Calculated properties

Task: estimate the DFT (r2SCAN) result for a (110) slab of BiNa2Cs [Fm-3m] (8.6 Å film) (remark: doubtful: the gap is so narrow that the bands may be crossed or inverted).
Answer: theoretical E_g (direct) 0.058 eV

Q: What does DFT (r2SCAN) give for a (110) slab of ordered Mg0.5Hg0.5S [Pmc21] (10.6 Å film)?
A: The theoretical E_g (direct) is 2.051 eV.